Simulation summary

compound & symmetry & functional & c$_{13}$ [GPa] & c$_{33}$ [GPa] & c$_{44}$ [GPa] & polycrystalline Poisson's ratio ν (Hill average) & longitudinal wave speed c$_{L}$ in a polycrystal [km/s] & shear sound speed (polycrystalline) [km/s] \\
\hline
HgMg$_{3}$Se$_{3}$Te & P3m1, no. 156 & PBEsol & 32.89 & 59.17 & 12.36 & 0.363 & 3.638 & 1.685 \\